DFT results

When Zn substituting for Fe (site 2 of 3) in Hf6Fe5Ni (C2/m) (1 in 10) is calculated with r2SCAN (remark: doubtful: the cells may be in different spin or electronic states, so their differences needn't come from the stated change), the unit cell dimension a is 7.750 Å, the length of lattice vector b is 13.42 Å, the c-axis lattice parameter is 4.475 Å, the ⟨dNN⟩ (dopant site, 8-fold coordination) is 2.778 Å and the change in average atomic volume is 3.329 %.
We ran r2SCAN on Ta3Mo5 (I4mm) and found that its unit cell dimension a is 4.520 Å and its c-axis lattice parameter is 12.86 Å.
When the Sn_Ga defect (site 2 of 2) in MgScIr₄Ga₂ (P4/mmm, tetragonal) (25% Sn substitution) is calculated with r2SCAN, the unit cell dimension a is 4.386 Å, the c-axis lattice parameter is 6.191 Å, the ⟨dNN⟩ (dopant site, 8-fold coordination) is 2.748 Å and the change in average atomic volume is 2.562 %.
When the In_Sr defect in cubic SrTiO₃ (Pm3̄m, cubic) (1-in-8 replacement) is calculated with r2SCAN, the unit cell dimension a is 3.905 Å, the ⟨dNN⟩ (dopant site, 12-fold coordination) is 2.768 Å and the change in average atomic volume is -0.145 %.
We ran PBEsol on a (110) film of Pd2AgSb (about 9 Å thick (on the ordered crystal's own axes)) and found that its unit cell dimension a is 4.552 Å, its length of lattice vector b is 6.437 Å, its average distance from each atom to its closest neighbor is 2.723 Å and its vertical height h between the lowest and highest atoms is 7.130 Å.
When Hf6CN5 (R-3) is calculated with r2SCAN, the unit cell dimension a is 5.473 Å and the c-axis lattice parameter is 16.33 Å.
We ran r2SCAN on the Te_Sb defect (site 3 of 4) in Al₈PAs₃Sb₄ (R3m, rhombohedral) (25% Te substitution) and found that its unit cell dimension a is 4.156 Å, its c-axis lattice parameter is 83.00 Å, its ⟨dNN⟩ (dopant site, 4-fold coordination) is 2.714 Å and its change in average atomic volume is 0.307 %.
We ran PBEsol on the Nb_Hf defect (site 4 of 4) in Hf₄TiV₂N₇ (R3m, rhombohedral) (8.33% Nb substitution) (remark: doubtful: the cells may differ in a second way, such as a distortion that only some of them made, so their differences needn't come from the stated change) and found that its unit cell dimension a is 3.095 Å, its c-axis lattice parameter is 52.03 Å, its ⟨dNN⟩ (dopant site, 6-fold coordination) is 2.239 Å and its change in average atomic volume is -0.150 %.
We ran r2SCAN on the Ni_Cr defect in HfCrN (P4/nmm, tetragonal) (1-in-8 replacement) (remark: doubtful: the cells may be in different spin or electronic states, so their differences needn't come from the stated change) and found that its unit cell dimension a is 3.139 Å, its c-axis lattice parameter is 7.441 Å and its change in average atomic volume is 3.350 %.
We ran r2SCAN on the Nb_In defect in zinc blende InAs (6.25% Nb substitution) and found that its unit cell dimension a is 6.102 Å, its ⟨dNN⟩ (dopant site, 4-fold coordination) is 2.565 Å and its change in average atomic volume is -0.302 %.
We ran r2SCAN on Hf2Zr3C2N3 (I4/mmm) and found that its unit cell dimension a is 3.259 Å, its c-axis lattice parameter is 23.06 Å, its crystal density is 9.451 g cm⁻³, its average distance from each atom to its closest neighbor is 2.292 Å and its shortest interatomic contact is 2.285 Å.
We ran r2SCAN on the Ti_Bi defect in BaCuBiTe₃ (P1̄, triclinic) (1-in-6 replacement) and found that its unit cell dimension a is 4.449 Å, its length of lattice vector b is 9.492 Å, its c-axis lattice parameter is 9.779 Å, its ⟨dNN⟩ (dopant site, 6-fold coordination) is 2.915 Å and its change in average atomic volume is -2.031 %.